* substitutional nitrogen impurity (N_O) in amorphous In-Ga-Zn-O of composition In:Ga:Zn = 1:3:2, original O-site coordination: Ga, Zn and In at 1.84, 1.88 and 2.22 Å, respectively: r²SCAN (remark: a learned potential made the glass; not checked against measurements, and a related check on crystals missed; a single hole may be bound too weakly; one site in one model) (+1/0) charge transition level below the CBM 1.62 eV, (0/−1) charge transition level below the CBM 1.01 eV, (+1/0) charge transition level above the VBM 0.16 eV, (0/−1) charge transition level above the VBM 0.77 eV
* O interstitial defect in a low-density amorphous InGaZnO4 network (4.75 g cm⁻³), at a site where it rests at charge 0 as a peroxide ion, with O bonded to Ga at 1.84 Å, and O bonded to Zn at 1.90 Å, In at 2.18 Å: HSE06 (relaxed in HSE06) (remark: a learned potential made the glass; not checked against measurements, and a related check on crystals missed; the RPA puts such levels lower in energy; one site in one model) (0/−2) charge transition level below the CBM 0.96 eV
* molecular O2 trapped interstitially in an amorphous In/Ga/Zn oxide, In:Ga:Zn = 1:1:2, void-adjacent site where it sits as triplet O2 in charge state 0, neither O bonded to a metal: HSE (remark: a learned potential made the glass; not checked against measurements, and a related check on crystals missed; one site in one model; includes a lasting rearrangement of the glass) (0/−2) charge transition level below the CBM 0.94 eV, (0/−1) charge transition level below the CBM 0.78 eV, (−1/−2) charge transition level below the CBM 1.09 eV
* substitutional fluorine impurity (F_O) in amorphous In-Ga-Zn-O of composition In:Ga:Zn = 1:1:4, at an O site with original Ga–O bonds of 1.84 and 1.88 Å and Zn–O bonds of 2.02 and 2.25 Å: r²SCAN (remark: a learned potential made the glass; not checked against measurements; one site in one model; includes a lasting rearrangement of the glass; in a larger cell the conduction band may take its electrons) (+1/−1) charge transition level below the CBM -1.08 eV